Computed values

Within r2SCAN-D4//ωB97X-D3(BJ), the gas-phase dissociative ionization e⁻ + MnCp(CO)(PH3) → MnCp(PH3) + CO⁺ + 2 e⁻ (remark: not checked against measurements; a ground state's spin is unsure) is found to have a minimum energy thermochemically required for the reaction at 0 K of 15.62 eV.

the gas-phase dissociative electron attachment e⁻ + Ti(NHtBu)(OMe)3 → Ti(NHtBu)(OMe)2 + OCH3⁻ was studied in PBE0-D3(BJ)//ωB97X-D3(BJ) (remark: not checked against measurements), where its minimum energy thermochemically required for the reaction at 0 K equals 2.53 eV.

the gas-phase dissociative ionization e⁻ + NbF5(OMe2) → NbF4(OMe2) + F⁺ + 2 e⁻ was studied in ωB97M-V//ωB97X-D3(BJ) (remark: not checked against measurements), where its minimum energy thermochemically required for the reaction at 0 K equals 22.77 eV.

the gas-phase dissociative electron attachment e⁻ + TaCl3(OEt) → TaCl3 + OEt⁻ was studied in CCSD(T)//ωB97X-D3(BJ) (remark: not checked against measurements; a ground state's spin is unsure), where its minimum energy thermochemically required for the reaction at 0 K equals 2.90 eV.

Within CCSD(T)//ωB97X-D3(BJ), the gas-phase dissociative ionization e⁻ + MgCp(SMe) → MgCp⁺ + SMe + 2 e⁻ (remark: not checked against measurements) is found to have a minimum energy thermochemically required for the reaction at 0 K of 9.86 eV.

the gas-phase dissociative ionization e⁻ + BMe2(Me-amd) → BMe2⁺ + Me-amd + 2 e⁻ (Me-amd: N,N'-dimethylacetamidinato) was studied in PBE0-D3(BJ)//ωB97X-D3(BJ) (remark: not checked against measurements), where its minimum energy thermochemically required for the reaction at 0 K equals 11.10 eV.

Within ωB97M-V//ωB97X-D3(BJ), the gas-phase dissociative ionization e⁻ + W(CO)5(SMe2) → W(CO)5 + Me2S⁺ + 2 e⁻ (remark: not checked against measurements) is found to have a minimum energy thermochemically required for the reaction at 0 K of 10.15 eV.

Within PBE0-D3(BJ)//ωB97X-D3(BJ), dissociative ionization of gaseous Mn(CF₃)(CO)₄ by electron impact to give Mn(CO)₄ + CF₃⁺ + 2 e⁻ (remark: not checked against measurements; a ground state's spin is unsure) is found to have a minimum energy thermochemically required for the reaction at 0 K of 11.53 eV.

the gas-phase dissociative ionization e⁻ + Se(NHMe)(NEtMe) → Se(NEtMe)⁺ + NHMe + 2 e⁻ was studied in CCSD(T)//ωB97X-D3(BJ) (remark: not checked against measurements), where its minimum energy thermochemically required for the reaction at 0 K equals 9.54 eV.

Within CCSD(T)//ωB97X-D3(BJ), the gas-phase dissociative electron attachment e⁻ + SnMe3Et → SnMe3⁻ + C2H5 (remark: not checked against measurements) is found to have a minimum energy thermochemically required for the reaction at 0 K of 1.22 eV.

Within CCSD(T)//ωB97X-D3(BJ), the gas-phase dissociative ionization e⁻ + Ge(allyl)Me3 → GeMe3 + allyl⁺ + 2 e⁻ (remark: not checked against measurements) is found to have a minimum energy thermochemically required for the reaction at 0 K of 10.97 eV.

the gas-phase dissociative ionization e⁻ + RhCp(CO)(thf) → RhCp(thf)⁺ + CO + 2 e⁻ (thf: tetrahydrofuran) was studied in r2SCAN-D4//ωB97X-D3(BJ) (remark: not checked against measurements), where its minimum energy thermochemically required for the reaction at 0 K equals 7.99 eV.